* YAl2 (I41/amd): r2SCAN magnetic moment 0.00 μB/atom